First-principles data

BaPdGe2 in No. 166; DFT (r2SCAN); permittivity at 633 nm (ε1): 0.48; permittivity at 633 nm (ε2): 12
La6As2TeS3 in No. 12; r²SCAN+rVV10; permittivity at 633 nm (ε1): 3.1; permittivity at 633 nm (ε2): 1.6
Ti2ZnAl3 in Cmmm; DFT (r2SCAN); permittivity at 633 nm (ε1): -1.7; permittivity at 633 nm (ε2): 22
Mg3Ag2 in No. 139; DFT (r2SCAN); permittivity at 633 nm (ε1): -21; permittivity at 633 nm (ε2): 23
RhIr6Pt in No. 123; DFT (r2SCAN); permittivity at 633 nm (ε1): -27; permittivity at 633 nm (ε2): 35
La2Ag2GeSi in P-6m2; DFT (r2SCAN); permittivity at 633 nm (ε1): 0.22; permittivity at 633 nm (ε2): 16
TaPd9Sb2 in No. 123; DFT (r2SCAN); permittivity at 633 nm (ε1): -1.8; permittivity at 633 nm (ε2): 32
Mg3Rh2 in No. 139; DFT (r2SCAN); permittivity at 633 nm (ε1): -5.0; permittivity at 633 nm (ε2): 13
SrAgZn in No. 62; DFT (r2SCAN); permittivity at 633 nm (ε1): -9.4; permittivity at 633 nm (ε2): 16
Pt3Cu4 in No. 148; DFT (r2SCAN); permittivity at 633 nm (ε1): -12; permittivity at 633 nm (ε2): 21
Zr2BBr2 in No. 166; r²SCAN+rVV10; permittivity at 633 nm (ε1): 3.1; permittivity at 633 nm (ε2): 4.5
SrPd3Ga2 in P6/mmm; DFT (r2SCAN); permittivity at 633 nm (ε1): -10; permittivity at 633 nm (ε2): 16